Simulation summary

Formula & Space group & Case & Method & Remark & Surface energy σ [J/m²] \\
\hline
rock-salt silver(I,III) oxide(111) slab & - & another cut & r2SCAN & perhaps lowered by a distortion & 1.36 \\
monoclinic CsCuH₂S₂(101̄) slab & P2₁/c & - & r2SCAN+rVV10 & - & 0.11 \\
Pa2N2Te & P-3m1 & (01-12) surface & r2SCAN+rVV10 & - & 1.29 \\
hexagonal Lu₂In(0001) slab & P6₃/mmc & - & PBE & - & 1.18 \\
hexagonal YRh₅(112̄1) slab & P6/mmm & - & r2SCAN+rVV10 & - & 2.23 \\
tetragonal BaRu₄B₄(100) slab & P4₂/n & - & r2SCAN & - & 1.66 \\
ScPd2Pb & Fm-3m & (331) surface & r2SCAN+rVV10 & - & 1.44 \\
monoclinic Tl₂SnO₃(203) slab & C2/m & - & vdW-DF-cx & - & 0.25 \\
La2MgNi2 & P4/mbm & (310) surface, no spin & r2SCAN & - & 0.97 \\
trigonal Th₂CTeSe(112̄0) slab & P3m1 & - & r2SCAN+D4 & - & 0.20 \\
half-Heusler MgPdSb(110) slab & - & - & r2SCAN+rVV10 & - & 1.13 \\
cubic GeSi₁₀N₁₂(321) slab & I4̄3m & - & r2SCAN & may be polar & 2.77 \\
orthorhombic Rh₄Hg₂B₃(001) slab & Amm2 & - & r2SCAN+rVV10 & - & 0.88 \\
rock-salt lanthanum monotelluride(100) slab & - & - & PBE & - & 0.36 \\
LiPt3P & P-62m & (21-31) surface, another cut & r2SCAN & - & 1.19 \\
rhombohedral Li₂La₃Rh₇(101̄1) slab & R3̄m & - & r2SCAN & - & 1.43 \\
tetragonal BaNi₂As₂(001) slab & P4/mmm & - & r2SCAN & - & 0.63 \\
tetragonal LaTaN₂(001) slab & P4/nmm & - & PBE & - & 1.26 \\
Ca6InAsO2 & Fm-3m & (110) surface & r2SCAN & - & 0.81 \\
Ba2Ni2Ga3Si & Cm & (100) surface, no spin & r2SCAN & - & 0.65 \\
cubic LiMgAuSn(111) slab & F4̄3m & - & r2SCAN & - & 0.57 \\
FeB-type titanium monoboride(001) slab & - & - & r2SCAN & - & 3.05 \\
trigonal Mg₂Zr₃(0001) slab & P3̄m1 & - & r2SCAN+rVV10 & - & 0.96 \\
delafossite CuCoO₂(011̄2) slab & R3̄m & no spin & r2SCAN & - & 1.30 \\
K2CoIrS4 & P2/m & (10-2) surface, no spin & r2SCAN+rVV10 & - & 0.77 \\
Ba2La7In3O3 & Cmmm & (010) surface & PBE & - & 0.55 \\
cubic SrPd₃S₄(211) slab & Pm3̄n & another cut & r2SCAN+rVV10 & - & 1.08 \\
trigonal Al₃BPN₃(0001) slab & P3m1 & - & r2SCAN & may be polar & 2.73 \\
ZrSiSe & P4/nmm & (001) surface & r2SCAN+rVV10 & - & 0.37 \\
hexagonal BaNiAs(101̄3) slab & P6₃/mmc & no spin & PBE & - & 0.74 \\
hexagonal LiRh₆As₄(101̄0) slab & P6̄m2 & - & r2SCAN & - & 1.36 \\
tetragonal CaCo₂Ge₂(001) slab & I4/mmm & no spin & PBE & - & 1.06 \\